{"compound": "TaNb2CN2", "space_group": "P-6m2, No. 187", "method": "GGA-PBE", "density of states N(E) averaged over approximately EF ± 0.2 eV [states/eV per atom]": 0.412}
{"compound": "Re", "space_group": "Fm-3m, No. 225", "method": "GGA-PBEsol", "density of states N(E) averaged over approximately EF ± 0.2 eV [states/eV per atom]": 0.837, "average vF [10⁵ m/s]": 7.450}
{"compound": "AgAl3", "space_group": "Pm-3m, No. 221", "method": "TPSS", "density of states N(E) averaged over approximately EF ± 0.2 eV [states/eV per atom]": 0.346, "average vF [10⁵ m/s]": 12.86}
{"compound": "fluorite-type LaH2", "method": "r2SCAN meta-GGA", "density of states N(E) averaged over approximately EF ± 0.2 eV [states/eV per atom]": 0.305, "average vF [10⁵ m/s]": 5.327, "Voigt–Reuss–Hill shear modulus [GPa]": 36.96, "modulus of elasticity (Hill average) [GPa]": 93.00, "elastic stiffness c11 [GPa]": 94.14, "elastic stiffness c12 [GPa]": 49.09}